DFT results

Crystal  Space group  Functional  Electron-phonon resistivity at 300 K (SOC included) [micro-ohm cm]  Conduction-electron mean free path at 300 K with spin-orbit effects included [nm]
MgZrIr2  Fm-3m, cubic  phonons alone in PBEsol, at 300 K, with spin-orbit coupling  11.58  82.0